Calculated properties

β-Si3N4 (10-10) surface without adsorbates, Br atom (bonded to H, and to Si of the surface) of intact adsorbed HBr, at a coverage of 0.76/nm²
functional: r2SCAN ΔSCF on r2SCAN+rVV10 geometries
remark: not checked against measurements; at best metastable, as a reacted form is lower; less sure, as electrons probably drifted into a level that the hole pulls down
Br 3d5/2 BE shift (reference: Br attached to H in HBr vapor): 0.62 eV
final-state relaxation contribution to the Br 3d5/2 chemical shift from bromine bonded to hydrogen in the free HBr molecule: -1.99 eV

hydroxylated wurtzite ZnO(0001), with 5.6 bridging OH per nm², Br atom (in Br3Sn; bonded to Sn) of the adsorbed product of the step O-H* + SnBr4 → O-SnBr3* + HBr, coverage 0.92 per nm²
functional: HSE06 ΔSCF on r2SCAN+rVV10 geometries
remark: not checked against measurements; the slab has an unscreened polarization field; the product may have lower forms; less sure, as electrons probably drifted into a level that the hole pulls down
Br 3d5/2 BE shift (reference: Br attached to Sn in SnBr4 vapor): -3.39 eV

bare alpha-Al2O3 (1-102), Br atom (bonded to Al of the surface; accepting an H bond from O) of reacted HBr (split into Br (on Al) and H (on O)), at a coverage of 0.82/nm²
functional: HSE06 ΔSCF on r2SCAN+rVV10 geometries
remark: not checked against measurements; other products may be lower
Br 3d5/2 BE shift (reference: Br attached to H in HBr vapor): -3.58 eV